First-principles data

Formula  Space group  System  Method  Remark  Result
TaCoCuAl  P4mm  -  r2SCAN+rVV10  -  DOS within ~0.4 eV of EF 0.586 states/eV per atom
CaFe₂C₂  Fddd  -  TM  -  DOS within ~0.4 eV of EF 0.355 states/eV per atom
NbCo₂  Fd3̄m  point defect Sc_Nb, 1 in every 8 substituted  HSEsol  -  DOS within ~0.4 eV of EF 0.532 states/eV per atom; spin polarisation near the Fermi level 16.15 %
CoPt₉Ni₂  P4/mmm  neutral point defect Pt_Ni, 48 atoms per supercell  r2SCAN  -  DOS within ~0.4 eV of EF 1.054 states/eV per atom; spin polarisation near the Fermi level -31.56 %; total spin moment ms of the cell 23.69 μ_B; largest single-site spin moment (m_max) 2.302 μ_B
Y₂IrPt₃Al₄  P4̄m2  point defect Ta_Y, 1 in every 8 substituted  vdW-DF-cx  -  DOS within ~0.4 eV of EF 0.552 states/eV per atom
Zr₃SSe₄Te  P3m1  point defect I_S, 1 in every 4 substituted  HSE06+D3(BJ)  -  DOS within ~0.4 eV of EF 0.193 states/eV per atom
ZrTiV₂Si₈  P1  neutral point defect Vac_V (10-fold site), 36 atoms per supercell  PBEsol  -  DOS within ~0.4 eV of EF 0.416 states/eV per atom
PdNb₂S₂Se₄  C2/m  -  r2SCAN  -  DOS within ~0.4 eV of EF 0.170 states/eV per atom
Zr₂S₃  C2/m  -  PBEsol  -  DOS within ~0.4 eV of EF 0.399 states/eV per atom
A15 trimolybdenum silicide  -  substitutional vanadium impurity at the silicon site, 1 in every 8 substituted  PBEsol  -  DOS within ~0.4 eV of EF 0.579 states/eV per atom
discandium carbide (Sc₂C)  P3̄m1  point defect Cd_Sc, 1 in every 18 substituted  r2SCAN  -  DOS within ~0.4 eV of EF 0.658 states/eV per atom
Sc₄Zr  C2/m  -  r2SCAN  -  DOS within ~0.4 eV of EF 1.479 states/eV per atom
RhCo₂Ni₃Al₆  P4mm  point defect Ir_Rh, 1 in every 4 substituted  r2SCAN  -  DOS within ~0.4 eV of EF 0.393 states/eV per atom; spin polarisation near the Fermi level 6.56 %; largest single-site spin moment (m_max) 0.713 μ_B
HfMoPt₄Si₆  Pm  point defect Ga_Si (next to 2 Hf, 2 Mo and 2 Pt), 1 in every 12 substituted  HSE12s  -  DOS within ~0.4 eV of EF 0.251 states/eV per atom
Ti₂InN  R3̄m  point defect Sn_In, 1 in every 7 substituted  HSE06  -  DOS within ~0.4 eV of EF 0.389 states/eV per atom
AlB2-type MnB2  P6/mmm  Al substituting for Mn, 1 in 8  r2SCAN+rVV10  not the ground state  DOS within ~0.4 eV of EF 0.353 states/eV per atom; spin polarisation near the Fermi level 49.62 %; total spin moment ms of the cell 20.47 μ_B; largest single-site spin moment (m_max) 3.136 μ_B
SrCu₂O₃  Pmmn  point defect Ba_Sr, 1 in every 8 substituted  HSE06  -  DOS within ~0.4 eV of EF 0.232 states/eV per atom
Mn₃Ir₂Se₈  C2/m  -  r2SCAN  not the ground state  DOS within ~0.4 eV of EF 0.280 states/eV per atom; spin polarisation near the Fermi level 49.81 %; largest single-site spin moment (m_max) 4.494 μ_B
Au₅In₃  Cmcm  -  vdW-DF-cx  -  DOS within ~0.4 eV of EF 0.324 states/eV per atom
V3WIr4  Imm2  -  r2SCAN  -  DOS within ~0.4 eV of EF 0.534 states/eV per atom; formation energy referenced to the Cmmm phases of VIr and WIr 6.889 meV/atom
Ag₇Au₂  C2/m  -  r2SCAN+SOC  -  DOS within ~0.4 eV of EF 0.255 states/eV per atom
La₂Pt₃NiIn₂  P3m1  neutral point defect Ni_Pt (next to 3 In, 4 La, 1 Ni and 3 Pt), 32 atoms per supercell  HSE06  -  DOS within ~0.4 eV of EF 0.428 states/eV per atom
Yb₅Ag₃  Fmmm  -  r2SCAN  -  DOS within ~0.4 eV of EF 0.558 states/eV per atom
TiPdNi4  F-43m  Fe substituting for Pd, 1 in 4  HSE06  -  DOS within ~0.4 eV of EF 0.358 states/eV per atom; spin polarisation near the Fermi level -4.65 %; total spin moment ms of the cell 10.08 μ_B; largest single-site spin moment (m_max) 3.659 μ_B
Zr4V3N7  R3m  -  PBEsol  -  DOS within ~0.4 eV of EF 0.598 states/eV per atom
Ca₂Ag₃Ga₄Al  P4̄m2  neutral point defect V_Ag (8-fold site), 30 atoms per supercell  HSE06  -  DOS within ~0.4 eV of EF 0.382 states/eV per atom
trivanadium tetrasulfide (V₃S₄)  P6₃/m  point defect Bi_V, 1 in every 12 substituted  rMS-RPBEl  -  DOS within ~0.4 eV of EF 0.467 states/eV per atom
Sc3Zn4Sn2  P-62m  -  MS2  -  DOS within ~0.4 eV of EF 0.434 states/eV per atom
Mg₈In₆AlCd  I4/mmm  -  r2SCAN  -  DOS within ~0.4 eV of EF 0.352 states/eV per atom; formation energy referenced to the P4/mmm phases of Mg₄In₃Cd and Mg₄In₃Al 3.955 meV/atom
Ti5NiSb3  P63/mcm  Zr substituting for Ti (8-fold site), 1 in 20  r2SCAN+SOC  -  DOS within ~0.4 eV of EF 0.723 states/eV per atom
TiCoNiCu  Pmmm  point defect Fe_Cu, 1 in every 8 substituted  PBEsol  -  DOS within ~0.4 eV of EF 0.456 states/eV per atom; spin polarisation near the Fermi level -27.93 %; total spin moment ms of the cell 1.785 μ_B; largest single-site spin moment (m_max) 1.527 μ_B
Y₄Au₂InGa  C2/m  -  N12  -  DOS within ~0.4 eV of EF 0.768 states/eV per atom